DFT results

Pd_W in free-standing monolayer 2H-WS₂ by rev-vdW-DF2 (remark: a lower bound, as the guest's own compounds aren't counted; not checked against measurements) → formation energy of the neutral defect under W-rich conditions, with μ_Pd referenced to fcc Pd 4.78 eV, formation energy of the neutral defect under S-rich conditions, with μ_Pd referenced to fcc Pd 2.29 eV
Ru on Se's site in free-standing monolayer 2H-WSe2 by HSE06 (remark: a hybrid suits the metal reservoir poorly; a lower bound, as the guest's own compounds aren't counted; not checked against measurements) → neutral defect formation energy under W-rich conditions, with μ_Ru referenced to hcp Ru 3.14 eV, neutral defect formation energy under Se-rich conditions, with μ_Ru referenced to hcp Ru 4.11 eV